## Fe3Co4Cu in #123
WC results
calculated band gap: 0.0 eV

## MoWAg2CuAl3 in #99, m/n superlattice, m = 1, n = 1
DFT-HSE06 results
mean atomic volume: 15 Å^3/atom